## amorphous Ga-Zn-O with Ga:Zn = 1:2, O atom (bonded to 1 Ga and 3 Zn; 3.04 Å from the defect) at interstitial H (charge -1; as H on metal; nearest metals Zn at 1.7 Å, Zn at 1.8 Å, Zn at 2.7 Å, Zn at 3.0 Å and Zn at 3.3 Å)
LAK on r2SCAN geometries results
remark: such values missed their lab check; a learned potential made the glass; usually not the lowest form at this charge; includes a lasting rearrangement of the glass; the sign means little, as η is near 1
NQCC C_Q for ¹⁷O: 3.16 MHz

## bare Si(111), with adatoms and rest atoms (2×2), surface Si atom (bonded to 3 Si, and to F of the adsorbate; 0.3 Å above the adsorbate-free surface's top heavy atom) beside reacted HF (split into F (on Si) and H (on Si)), coverage = 0.65/nm2
HSE06 ΔSCF on r2SCAN+rVV10 geometries results
remark: the real surface's full reconstruction is left out; other products may be lower
Si 2p3/2 binding energy (referenced to the vacuum level of the adsorbate-free surface, calibrated to one measured line): 105.64 eV
Si 2p3/2 relative binding energy (substrate line set to zero): 1.54 eV

## (101)-oriented alpha-cristobalite SiO₂ with 4.9 Q3 Si-OH surface sites per nm², band of the Si-O stretch of OH bonded to Si (mixed with the bend of OH bonded to Si; motion of the slab's own bonds; the lower in wavenumber of 2 such; one mode per cell) at the reacting site before the step O-MoOCl3* + H2S → O-MoOCl2(SH)* + HCl (earlier: MoOCl4 binds at O-H and loses Cl as HCl), A_cell = 1.6 nm²
r2SCAN+rVV10 results
remark: such values missed their lab check in r2SCAN+rVV10; less sure, as it couples to atoms that were held
ω_harm: 881 cm⁻¹

## monoclinic HfO₂ (space group P2₁/c), complex of a substitutional tungsten impurity at the hafnium site and a substitutional zirconium impurity at the hafnium site, charge 0, spin 1, about C1 symmetry, nucleus: O with 1 Zr at 2.04 Å, 1 W at 2.05 Å and 1 Hf at 2.11 Å, 2.05 Å from the atom with the most spin
r2SCAN on HSE06 geometries results
remark: in a test radical the isotropic part was over 25% off the all-electron value
¹⁷O A_iso: -2.15 MHz
axial component of the ¹⁷O hyperfine tensor, (A∥ − A_iso)/2: -2.67 MHz

## clean In₂O₃(111) (bixbyite, space group Ia-3), C atom (bonded to 3 H and C) of intact adsorbed EtOH, coverage = 0.56/nm2
PBEsol ΔSCF on r2SCAN+rVV10 geometries results
remark: not checked against measurements
C 1s chemical shift relative to C bonded to 3 H and C in gas-phase EtOH: -0.30 eV

## Cd1 Te1, complex of the cadmium vacancy and the cadmium vacancy, charge -2, atom: Cd with 3 Te at 2.76 to 2.79 Å, 5.1 Å from the defect
r2SCAN meta-GGA results
ground-state Bader charge of Cd: 0.57 e
Cd Bader charge variation ΔQ with respect to the perfect lattice: -0.03 e

## Ga1 In1 O4 Zn1 (space group P2/m), complex of the indium vacancy and an interstitial hydrogen atom, cation-ordered model, 6-fold O-coordinated In site, mean neighbour distance 2.19 Å, spin moment 1 μB at charge +1 and 0 μB at charge 0
HISS + one-dimensional multiphonon theory with HSE06 coupling results
remark: one charge is never the lowest (negative U); from an extrapolated curve; near or past the s-wave limit, so it only shows fast capture; such values missed their lab check badly, and real capture can be far faster
direct non-radiative multiphonon capture cross-section for holes at 300 K, defect initially in charge state 0: 2.2e-14 cm²

## MgZnO₂ (Pmc21) with 6.25% of the Zn sites occupied by In (1.3×10²¹ cm⁻³), ordered alloy, periodically repeated neutral dopants, lattice constants fixed at the undoped r2SCAN values, no SOC
r2SCAN meta-GGA results
remark: not checked against measurements
penetration of the Fermi level into the conduction band: 1.003 eV

## monoclinic ZrO2 (space group P21/c), Ge on Zr's site next to N on O's site, in its lowest form at each charge
HSE06 hybrid DFT results
remark: not checked against measurements
relaxation volume (charge state +1, electron reservoir at the VBM): -0.4 Å^3
relaxation volume ΔV_rel of the +1 charge state, Fermi energy at the conduction band edge: -1.0 Å^3
slope of defect formation energy vs. (001) biaxial tensile strain, charge state +1, Fermi level at VBM: 86 meV/%
dE_f/dε (uniaxial stress ∥ [100], tensile ε > 0, q = +1, EF = E_VBM): 27 meV/%

## gaseous SnH2(NH2), name: amidodihydridotin
G0W0@ωB97X-D3(BJ)//ωB97X-D3(BJ) results
remark: not checked against measurements
EB of occupied level 7 (numbered from the HOMO, degenerate levels grouped): 12.7 eV
EB of occupied level 8 (numbered from the HOMO, degenerate levels grouped): 16.2 eV
EB of occupied level 9 (numbered from the HOMO, degenerate levels grouped): 16.3 eV
EB of occupied level 10 (numbered from the HOMO, degenerate levels grouped): 16.7 eV
EB of occupied level 11 (numbered from the HOMO, degenerate levels grouped): 26.1 eV

## Ta(110) (clean surface), Si atom (in H3NSi3; bonded to H, N and Si, and to 3 Ta of the surface; one of 2 alike) of reacted trisilylamine (split into H3NSi3 (on Ta) and 6 × H (on Ta)), coverage = 0.81/nm2
RPBE ΔSCF on r2SCAN+rVV10 geometries results
remark: its lab check passed, but had no case like this; other products may be lower
EB(Si 2p3/2) (EF = 0, calibrated to one experimental line): 99.75 eV

## amorphous In-Ga-O with In:Ga = 1:2, O atom (bonded to 1 In and 2 Ga; 3.00 Å from the defect) at an O vacancy (charge 0; the missing O was bonded to 1 In and 3 Ga; nearest metals Ga at 1.6 Å, Ga at 1.7 Å, Ga at 2.3 Å, In at 2.7 Å and Ga at 3.2 Å)
LAK on r2SCAN geometries results
remark: such values missed their lab check; a learned potential made the glass
NQCC C_Q for ¹⁷O: 4.81 MHz